Calculated properties

[HISS] Ca2MgCoRh [C2/c] (remark: doubtful: the cell and its end members may not have kept one structure): ΔH_mix relative to Ca2MgRh2 (Immm) and Ca2MgCo2 (Immm) = -77.68 meV/atom